gaseous WMe4, name: tetramethyltungsten by binary-encounter-Bethe (BEB) theory on G0W0 levels//ωB97X-D3(BJ) (remark: not checked against measurements) => Maxwellian-averaged ionization rate coefficient at an electron temperature of 2 eV 1.2e-15 m³/s, Maxwellian-averaged ionization rate coefficient at an electron temperature of 3 eV 7e-15 m³/s, Maxwellian-averaged ionization rate coefficient at an electron temperature of 5 eV 3.7e-14 m³/s, Maxwellian-averaged ionization rate coefficient at an electron temperature of 10 eV 1.7e-13 m³/s
gaseous GaFI2, name: fluorodiiodogallium by binary-encounter-Bethe (BEB) theory on G0W0 levels//ωB97X-D3(BJ) (remark: not checked against measurements) => Maxwellian-averaged ionization rate coefficient at an electron temperature of 2 eV 5e-16 m³/s, Maxwellian-averaged ionization rate coefficient at an electron temperature of 3 eV 4e-15 m³/s, Maxwellian-averaged ionization rate coefficient at an electron temperature of 5 eV 2.4e-14 m³/s, Maxwellian-averaged ionization rate coefficient at an electron temperature of 10 eV 1.1e-13 m³/s
gaseous WO(OH)2, name: dihydroxooxotungsten by binary-encounter-Bethe (BEB) theory on G0W0 levels//ωB97X-D3(BJ) (remark: not checked against measurements) => Maxwellian-averaged ionization rate coefficient at an electron temperature of 2 eV 6.1e-16 m³/s, Maxwellian-averaged ionization rate coefficient at an electron temperature of 3 eV 3.4e-15 m³/s, Maxwellian-averaged ionization rate coefficient at an electron temperature of 5 eV 1.7e-14 m³/s, Maxwellian-averaged ionization rate coefficient at an electron temperature of 10 eV 7.9e-14 m³/s
gaseous Y(allyl)3, name: tris(allyl)yttrium by binary-encounter-Bethe (BEB) theory on G0W0 levels//ωB97X-D3(BJ) (remark: not checked against measurements) => Maxwellian-averaged ionization rate coefficient at an electron temperature of 2 eV 2e-15 m³/s, Maxwellian-averaged ionization rate coefficient at an electron temperature of 3 eV 1.1e-14 m³/s, Maxwellian-averaged ionization rate coefficient at an electron temperature of 5 eV 5.5e-14 m³/s, Maxwellian-averaged ionization rate coefficient at an electron temperature of 10 eV 2.4e-13 m³/s
gaseous Sn(OH)4, name: tetrahydroxotin by binary-encounter-Bethe (BEB) theory on G0W0 levels//ωB97X-D3(BJ) (remark: not checked against measurements) => Maxwellian-averaged ionization rate coefficient at an electron temperature of 2 eV 1.2e-16 m³/s, Maxwellian-averaged ionization rate coefficient at an electron temperature of 3 eV 1.3e-15 m³/s, Maxwellian-averaged ionization rate coefficient at an electron temperature of 5 eV 1.1e-14 m³/s, Maxwellian-averaged ionization rate coefficient at an electron temperature of 10 eV 6.5e-14 m³/s
gaseous RhCp(CO), name: carbonyl(cyclopentadienyl)rhodium by binary-encounter-Bethe (BEB) theory on G0W0 levels//ωB97X-D3(BJ) (remark: not checked against measurements; a ground state's spin is unsure) => Maxwellian-averaged ionization rate coefficient at an electron temperature of 2 eV 1.5e-15 m³/s, Maxwellian-averaged ionization rate coefficient at an electron temperature of 3 eV 8.2e-15 m³/s, Maxwellian-averaged ionization rate coefficient at an electron temperature of 5 eV 4e-14 m³/s, Maxwellian-averaged ionization rate coefficient at an electron temperature of 10 eV 1.7e-13 m³/s
gaseous Ta(NtBu)(NEtMe)3, name: (tert-butylimido)tris(ethylmethylamido)tantalum (TBTEMT) by binary-encounter-Bethe (BEB) theory on G0W0 levels//ωB97X-D3(BJ) (remark: not checked against measurements) => Maxwellian-averaged ionization rate coefficient at an electron temperature of 2 eV 2.2e-15 m³/s, Maxwellian-averaged ionization rate coefficient at an electron temperature of 3 eV 1.4e-14 m³/s, Maxwellian-averaged ionization rate coefficient at an electron temperature of 5 eV 8.3e-14 m³/s, Maxwellian-averaged ionization rate coefficient at an electron temperature of 10 eV 4e-13 m³/s
gaseous Ru(OH)4, name: tetrahydroxoruthenium by binary-encounter-Bethe (BEB) theory on G0W0 levels//ωB97X-D3(BJ) (remark: not checked against measurements) => Maxwellian-averaged ionization rate coefficient at an electron temperature of 2 eV 3e-16 m³/s, Maxwellian-averaged ionization rate coefficient at an electron temperature of 3 eV 2.5e-15 m³/s, Maxwellian-averaged ionization rate coefficient at an electron temperature of 5 eV 1.7e-14 m³/s, Maxwellian-averaged ionization rate coefficient at an electron temperature of 10 eV 8.9e-14 m³/s
gaseous Fe(acac)2, name: bis(acetylacetonato)iron by binary-encounter-Bethe (BEB) theory on G0W0 levels//ωB97X-D3(BJ) (remark: not checked against measurements) => Maxwellian-averaged ionization rate coefficient at an electron temperature of 2 eV 1e-15 m³/s, Maxwellian-averaged ionization rate coefficient at an electron temperature of 3 eV 7.1e-15 m³/s, Maxwellian-averaged ionization rate coefficient at an electron temperature of 5 eV 4.4e-14 m³/s, Maxwellian-averaged ionization rate coefficient at an electron temperature of 10 eV 2.3e-13 m³/s
gaseous Zr(OMe)4(OH2), name: aquatetramethoxozirconium by binary-encounter-Bethe (BEB) theory on Hartree-Fock orbitals with an ωB97M-V threshold (remark: not checked against measurements) => Maxwellian-averaged ionization rate coefficient at an electron temperature of 2 eV 4.7e-16 m³/s, Maxwellian-averaged ionization rate coefficient at an electron temperature of 3 eV 3.9e-15 m³/s
gaseous Ir(acac)2, name: bis(acetylacetonato)iridium by binary-encounter-Bethe (BEB) theory on Hartree-Fock orbitals with an ωB97M-V threshold (remark: not checked against measurements) => Maxwellian-averaged ionization rate coefficient at an electron temperature of 2 eV 1.1e-15 m³/s, Maxwellian-averaged ionization rate coefficient at an electron temperature of 3 eV 7.2e-15 m³/s
gaseous SiMe2(NEt2), name: (diethylamido)dimethylsilicon by binary-encounter-Bethe (BEB) theory on G0W0 levels//ωB97X-D3(BJ) (remark: not checked against measurements) => Maxwellian-averaged ionization rate coefficient at an electron temperature of 2 eV 1.1e-15 m³/s, Maxwellian-averaged ionization rate coefficient at an electron temperature of 3 eV 6.6e-15 m³/s, Maxwellian-averaged ionization rate coefficient at an electron temperature of 5 eV 3.7e-14 m³/s, Maxwellian-averaged ionization rate coefficient at an electron temperature of 10 eV 1.8e-13 m³/s